Within rev-vdW-DF2//r2SCAN+rVV10, the ligand transfer F* + SiHCl(CH3)2 → Cl* + SiHF(CH3)2, which hands Cl to a top Zr atom (originally bonded to 6 F) on (100) face of β-ZrF$_4$ (1.54 nm² surface cell) (remark: not checked against measurements) is found to have an energy of the most strongly bound state found (relative to the separated reactants) of -0.99 eV and a reaction energy (from the most strongly bound state found to the separated products) of 0.91 eV. Within r2SCAN with half a core hole, an O atom (neighbours Ga at 1.89 Å (which has 4 O), Ga at 1.98 Å (4 O), Ga at 1.98 Å (4 O), In at 2.57 Å (5 O); 2.51 Å from the defect) at an O vacancy (charge +2; the missing O was bonded to 2 In and 1 Ga; nearest metals Ga at 2.2 Å, In at 2.5 Å, In at 2.6 Å, Ga at 3.1 Å and In at 3.4 Å) in non-crystalline In–Ga–Zn oxide with [In]:[Ga]:[Zn] = 1:4:1 (1 eV broadening, energies calibrated against the measured ZnO peak) (remark: not checked against measurements; a learned potential made the glass) is found to have a peak cross-section of the O K-edge absorption (1st of 2 peaks) of 1.23 Mb and a peak cross-section of the O K-edge absorption (2nd of 2 peaks) of 1.45 Mb. Within DFT-HSE06, S on C's site next to interstitial C in C (Fd-3m) (charge +1, spin 1/2, about C1 symmetry, nucleus: C with 3 C at 1.33 to 1.44 Å, part of the defect and with the most spin) is found to have a principal ¹³C hyperfine value (smallest in size) of 9.68 MHz, a principal ¹³C hyperfine value (middle in size) of 11.6 MHz, a principal ¹³C hyperfine value (largest in size) of 247 MHz and a core-polarization part of the isotropic ¹³C hyperfine coupling of -94.2 MHz. A hydroxyl's O at interstitial H (charge +1) in non-crystalline In–Ga–Zn oxide with [In]:[Ga]:[Zn] = 5:1:6 was studied in r2SCAN with half a core hole (remark: such values missed their lab check; a learned potential made the glass; some sites aren't minima in HSE06; some sites include a lasting rearrangement of the glass), where its centroid of the O K-edge absorption (over 528 to 548 eV, with 1 eV broadening, calibrated to ZnO's measured peak, mean over the 7 sites where it's bonded to 3 In) equals 539.85 eV, its centroid of the O K-edge absorption (over 528 to 548 eV, with 1 eV broadening, calibrated to ZnO's measured peak, mean over the 8 sites where it's bonded to 1 In and 2 Zn) equals 539.98 eV, its shift of the onset of the O K-edge absorption (relative to the same atom without the defect, mean over 30 sites) equals 2.10 eV, its shift of the onset of the O K-edge absorption (relative to the same atom without the defect, lowest of 30 sites) equals 1.05 eV, its shift of the onset of the O K-edge absorption (relative to the same atom without the defect, highest of 30 sites) equals 2.72 eV and its scatter (1σ) of the shift of the onset of the O K-edge absorption (over 30 sites) equals 0.38 eV.